ZrNiP₂ (P4/nmm) | r²SCAN | imaginary part of the interband dielectric function at 0.5 eV: 60 | imaginary part of the interband dielectric function at 0.75 eV: 53 | imaginary part of the interband dielectric function at 1 eV: 49 | imaginary part of the interband dielectric function at 1.25 eV: 34 | imaginary part of the interband dielectric function at 1.5 eV: 29 | imaginary part of the interband dielectric function at 2 eV: 21
CaInBi (Cmcm) | r2SCAN+rVV10 | solar absorptance of an opaque sample: 55 % | fraction of daylight transmitted by a 10-nm-thick film: 18 % | hyperbolic window width: 0.00 eV | interband ε2 averaged over 800–2500 nm: 5.1
Ca₂Pd₃As₅ (Ibam) | r²SCAN | Pd 4d electron count per atom (filled states): 9.2 | occupied Pd 4d band centre relative to EF: -3.68 eV | As 4s electron count per atom (filled states): 1.7 | occupied As 4s band centre relative to EF: -11.27 eV | As 4p electron count per atom (filled states): 3.7 | occupied As 4p band centre relative to EF: -3.85 eV
Ba₂Au₃ZnIn₄ (P-4m2) | r²SCAN | R(450 nm): 48 % | R(550 nm): 66 % | R(633 nm): 69 % | R(650 nm): 68 %
Hf₂TiCo₂Si₃ (Cmcm) | r²SCAN | Fermi-level density of states g(EF) in the presence of SOC: 0.57 per eV per atom | cohesive energy with SOC: 5.78 eV atom⁻¹
Sr₄Pt₂Al₃ (C2/m) | r²SCAN | enthalpy of formation: -0.64 eV atom⁻¹
AgMg2GaTe4 (I-42m) | HSE06 | theoretical smallest direct gap: 2.18 eV | theoretical electronic band gap Eg with SOC included: 1.94 eV | theoretical minimum direct band gap with spin-orbit coupling: 1.94 eV
SrNiBi₂ (C2/m) | r2SCAN+rVV10 | mean atoms-in-molecules (AIM) basin volume for Sr: 19.9 Å³ | mean atoms-in-molecules (AIM) basin volume for Ni: 16.4 Å³ | mean atoms-in-molecules (AIM) basin volume for Bi: 36.2 Å³
Zr5Ga3 (P63/mcm) | r²SCAN | net magnetization: 0.085 T | spin polarization at the Fermi level: -13 %
EuMgNi₂Ge₂ (P-3m1) | r²SCAN | density of electronic states at εF: 0.59 per eV per atom
Ag₂Au₃Ga₂ (C2/m) | r²SCAN | Fermi-level density of states g(EF) in the presence of SOC: 0.27 per eV per atom
SrMgSn (P63/mmc) | r²SCAN | enthalpy of formation: -0.61 eV atom⁻¹
Rb₃Br₂Cl (Immm) | HSE06 | theoretical band gap: 5.66 eV
BaCo₄InO₇ (P1) | r2SCAN+U shifted to the HSE06 gap | theoretical onset energy in excess of the band gap Eg: 0.18 eV | direct optical absorption onset E_onset at 10 μm⁻¹: 3.07 eV | 589 nm absorption coefficient due to k-conserving transitions: 5.5 per μm | ideal solar cell efficiency for a 0.5 μm thick absorber with direct absorption only: 21.6 %
CsCm₂F₈ (C2/m) | r²SCAN | energy of formation including the spin-orbit interaction: -3.765 eV atom⁻¹ | Fermi-level density of states g(EF) in the presence of SOC: 0.66 per eV per atom
VRu₃ (Pmm2) | r²SCAN | bare intraband plasma frequency ħω_p: 5.49 eV | smallest principal Drude plasma energy ħω_p: 4.76 eV | lowest bulk plasmon energy: 10.84 eV | localized surface plasmon resonance quality factor −ε1/ε2 at 633 nm: 0.02 | solar absorptance of an opaque sample: 29 % | fraction of daylight transmitted by a 10-nm-thick film: 7 %
pseudocubic CdIn₂Se₄ | r2SCAN+rVV10 | Cd 4d electron count per atom (filled states): 10 | barycentre of the filled part of the Cd 4d band referenced to the valence band edge Ev: -7.71 eV | In 5s electron count per atom (filled states): 1.0 | barycentre of the filled part of the In 5s band referenced to the valence band edge Ev: -5.68 eV | In 5p electron count per atom (filled states): 1.6 | Se 4p electron count per atom (filled states): 4.7
C₁₈H₁₉BrO₂ (P2₁) | r2SCAN+rVV10 | hole effective mass along b: 31 m_e
CuCo₅S₈ (F-43m) | r²SCAN | imaginary part of the interband dielectric function at 3 eV: 10 | imaginary part of the interband dielectric function at 5 eV: 4.3
Ba₃Sr₃As₂P₄ (P-62m) | r2SCAN+rVV10 | electron effective mass mn* (density of states): 1.1 m_e | conduction-band effective DOS at room temperature: 3e+19 per cm³ | energy of the next conduction band above the lowest one: 0.06 eV | hole effective mass: 0.85 m_e | valence band DOS mass: 1.3 m_e | effective DOS Nv (T = 300 K): 3.9e+19 per cm³
MnTi₂O₄ (I4₁/a) | r2SCAN+U | mean atoms-in-molecules (AIM) basin volume for Mn: 12.1 Å³ | mean atoms-in-molecules (AIM) basin volume for Ti: 8.2 Å³ | mean atoms-in-molecules (AIM) basin volume for O: 13.3 Å³
CuCoIrO₆ (P31c) | r2SCAN+U shifted to the HSE06 gap | theoretical onset energy in excess of the band gap Eg: 0.05 eV | direct optical absorption onset E_onset at 10 μm⁻¹: 1.31 eV | 589 nm absorption coefficient due to k-conserving transitions: 50 per μm | ideal solar cell efficiency for a 0.5 μm thick absorber with direct absorption only: 31.7 %
C12H18N2O4 (P21) | r2SCAN+rVV10 | average C Bader charge: 0.46 e | average H Bader charge: 0.04 e | average O Bader charge: -1.18 e | average N Bader charge: -0.76 e
BaPu(AsO₄)₂ (C2/m) | r2SCAN shifted to the HSE06 gap | direct optical absorption onset E_onset at 1 μm⁻¹: 3.75 eV | theoretical onset energy in excess of the band gap Eg: 0.49 eV | direct optical absorption onset E_onset at 10 μm⁻¹: 5.48 eV | 589 nm absorption coefficient due to k-conserving transitions: 0.00 per μm | ideal solar cell efficiency for a 0.5 μm thick absorber with direct absorption only: 0.7 %